First-principles data

Bi2Al4O9 in Pbam, Fe on Bi's site / the study of a defect (r2SCAN, against HSE06's band edges) / defect's formation energy in mid-gap, under the growth that favours it: 1.47 eV
(111) NbSi surface in Cmcm / DFT (r2SCAN) / surface energy: 1.40 J/m²
ordered MgSe0.5S0.5 in I-42d / DFT (r2SCAN) / shear modulus: 19 GPa / Young's modulus: 52 GPa
(010) Mg2ZnTe3 surface in Cc / the study of adsorption in HSE06+D4 (starting from r2SCAN's structures) / adsorption energy of CO by HSE06+D4: -0.53 eV
Fe3Pt13 in Amm2 / DFT (r2SCAN) / volume: 14.9 Å³ per atom
Tc3Sb4 in C2/m / DFT (r2SCAN) / volume: 21.1 Å³ per atom
(210) rock-salt burnt lime surface in Fm-3m / the study of adsorption in HSE06+D4 (starting from r2SCAN's structures) / adsorption energy of F by HSE06+D4: 0.164 eV
(100) Ag2CdSnSe3S surface in P1 / r2SCAN+rVV10 / surface energy: 0.44 J/m²
Sm3SbO3 in C2/m / DFT (r2SCAN) (remark: 4f moments left out) / net moment: 0.00 μB per atom
InAsTe3 in R3m / r2SCAN+rVV10 / density: 6.40 g/cm³ / energy above competing phases: 41 meV/atom / cohesive energy: 2.82 eV/atom
AgCu2PTe4 in I-42m / r2SCAN+rVV10 / shear modulus: 21 GPa / Young's modulus: 57 GPa
SrMg5P4 in P-3m1 / DFT (r2SCAN) / energy of formation: -0.96 eV per atom
GaAl2P3 in Cc, point defect Be_Al / the study of a defect (r2SCAN, against HSE06's band edges) / dopant's formation energy in mid-gap: 0.29 eV
ScMn2B2 in I4/mmm / DFT (r2SCAN) / net moment: 0.00 μB per atom
Ni2MnTe3 in P21/m / DFT (r2SCAN) / volume: 23.4 Å³ per atom
Heusler Co2FeGe in Fm-3m, (110) surface / RPBE (remark: on (110), next to Co and Fe) / barrier to splitting gaseous CO in RPBE: 1.11 eV / barrier to splitting adsorbed CO in RPBE: 2.66 eV / transition-state energy for splitting CO in RPBE: 1.11 eV